DFT results

According to vdW-DF-cx, ZrSnGe2O8 (P-1) (remark: doubtful: the cell and its end members may not have kept one structure) has a mixing enthalpy with respect to P21/c SnGeO₄ and P21/c ZrGeO₄ of -3.133 meV per atom.